{"compound": "thermal ALD of Cu on Cu(111) from Cu(dmap)2, then AlH3(N(CH3)3)", "system": "doses: 10 Pa for 2 s then 100 Pa for 10 s, with 5 s purges, dmap: 1-dimethylamino-2-propoxide", "method": "a mean-field microkinetic model on r²SCAN+rVV10//rev-vdW-DF2 (worse than guessing on published processes)", "remark": "this model missed its lab check; deposition by the precursor itself is probably false at low temperatures; the precursor already loosens a ligand as it lands; the model has no sink for the precursor's carbon, so any that stays limits growth; unlimited, CVD-like growth from an endless supply of gas, off the film's composition, with solid C favoured; the co-reactant alone keeps depositing its own metal", "net Cu growth per cycle (400 °C) [atoms/nm²]": 120000}
{"compound": "rutile TiO₂", "space_group": "P4₂/mnm", "system": "ruthenium dopant on a titanium site (Ru_{Ti}), charge 0, spin 1, about D2h symmetry, nucleus: O with 2 Ti at 1.91 to 1.97 Å and 1 Ru at 2.00 Å, 2.0 Å from the atom with the most spin, mean of 4 alike", "method": "HSE06", "principal ¹⁷O hyperfine value (smallest in size) [MHz]": 2.37, "principal ¹⁷O hyperfine value (middle in size) [MHz]": 4.01, "principal ¹⁷O hyperfine value (largest in size) [MHz]": -11.1, "core-polarization part of the isotropic ¹⁷O hyperfine coupling [MHz]": 2.76}
{"compound": "Si(111) with one Cl on each top Si atom", "system": "etch step (*Si)3SiCl + Br2(g) → (*Si)2SiBrCl + *SiBr (Br2 breaking the Si-Si back bond), 1.15 nm² cell", "method": "r²SCAN+rVV10", "remark": "a ligand bridges two atoms, which the equation doesn't show; other bonds change too", "zero-point correction to the reaction energy (from the separated reactants to the product) [eV]": 0.02}
{"compound": "HCHO adsorbed on Al-terminated D023-ZrAl3(110)", "method": "detailed balance with unit sticking on RPBE//rev-vdW-DF2", "remark": "the same calculation in rev-vdW-DF2 missed its lab check on binding energies", "log10 of the desorption rate constant in s⁻¹ (200 °C)": 3.2, "log10 of the desorption rate constant in s⁻¹ (300 °C)": 5.5, "log10 of the desorption rate constant in s⁻¹ (400 °C)": 7.1}
{"compound": "NbAs", "space_group": "I4₁md", "system": "substrate-free layer, 0.69 nm thick, parallel to the (100) plane, 4 atomic layers, with 2.4 F atoms/nm² adsorbed in an ordered layer on the top face", "method": "r²SCAN", "relaxed interlayer spacing (layers 1 and 2 from the top) [Å]": 1.623, "relaxed interlayer spacing (layers 2 and 3 from the top) [Å]": 1.822, "relaxed interlayer spacing (layers 3 and 4 from the top) [Å]": 1.629}
{"compound": "RhAl", "space_group": "Pm3̄m", "system": "Au dissolved, rich limits set by the pure elements or spontaneous vacancies, ignoring other compounds", "method": "r²SCAN", "remark": "this method missed its lab check; this route is in doubt", "equilibrium activation energy of diffusion by Rh vacancies, from its most stable site (Rh-rich) [eV]": 6.92, "equilibrium activation energy of diffusion by Rh vacancies, from its most stable site (Al-rich) [eV]": 3.24}
{"compound": "outdiffusion of hydrogen at the PtSi(011) surface with Si termination", "system": "axes b < a < c, the most weakly bound atom of an adsorbed layer of 10.1 H atoms/nm² (8 per cell), with the others left on the surface, from its most stable site 2.37 to 4.73 Å deep to that up to 2.37 Å deep", "method": "BEEF-vdW on rescaled rev-vdW-DF2 geometries", "remark": "not checked against measurements", "overall barrier (without zero-point energy) [eV]": 0.21}
{"compound": "La₂O₃(0001) (hexagonal, hydroxylated, 10.0 OH/nm²)", "system": "surface O atom (bonded to 2 La, and to Ta of the adsorbate; level with the adsorbate-free surface's top heavy atom) beside the adsorbed product of the step O-Ta(NMe2)4* + H2O → O-Ta(NMe2)3(OH)* + HNMe2 (earlier: Ta(NMe2)5 binds at O-H and loses NMe2 as HNMe2), coverage 0.83 per nm²", "method": "HSE06 ΔSCF on r²SCAN+rVV10 geometries", "remark": "its lab check passed, but had no case like this; one of several forms of this termination; the surface is metastable, as it has a lower form; the product may have lower forms; a little less sure, as it converged slowly", "core-level O 1s binding energy (from the vacuum level of the adsorbate-free surface, calibrated to one measured line) [eV]": 532.75}
{"compound": "β-Si₃N₄(0001) surface with 6.0 NH₂/nm² and 6.0 NH/nm²", "system": "reaction N-Ta(NMe2)4* + N2H4 → N-Ta(NMe2)3(NHNH2)* + HNMe2 (co-reactant's ligand exchange; following N-H* + Ta(NMe2)5 → N-Ta(NMe2)4* + HNMe2; the grafted Ta is bonded to one NH of the surface), 1.50 nm² cell", "method": "HSE06-D3(BJ)//r²SCAN+rVV10 with a ωB97M-V cluster correction", "remark": "not checked against measurements", "adsorption energy before reaction (negative if bound) [eV]": -0.52, "reaction energy (from the separated reactants to the separated products) [eV]": 0.40, "reaction energy (from the separated reactants to the adsorbed products, before desorption) [eV]": 0.29, "desorption energy of the gaseous product [eV]": 0.11}
{"compound": "reaction RhCp(CO)2* → RhCp(CO)* + CO* on Rh(211) precovered with 1.7 (Cp) per nm²", "system": "1.78 nm² cell", "method": "rev-vdW-DF2", "remark": "this method missed its lab check on clean surfaces' barriers; the layer rearranges into a higher form than its reference, and a lower one may exist; an adsorbate's ring lies on the surface, and has nearly left its metal; the search may have missed a lower arrangement of the layer", "activation barrier from the adsorbed reactant [eV]": 0.22}
{"compound": "the transition state of the gas-phase addition MoO2(acac)2 + HCHO → Mo(HCOO)(acac)2(OH)", "system": "triplet path, step 2 of 2; acac: acetylacetonate", "method": "ωB97X-D3(BJ)", "magnitude of the imaginary frequency [cm-1]": 2095, "total Hirshfeld charge on the first reactant's atoms [e]": 0.02, "net spin population on the first reactant's atoms": 1.26}
{"compound": "free-standing ZrO₂ slab (parent phase: non-polar orthorhombic Pbcn, orientation: (100), cation layers: 6)", "system": "indexed on a 5.0 × 5.6 × 5.2 Å cell, at +3% biaxial strain, bare", "method": "r²SCAN+rVV10", "remark": "not checked against measurements; the Pbcn crystal isn't quite a minimum; it may have no barrier to the lower form; only metastable", "energy above the lowest structure found for this film [meV per cation]": 12}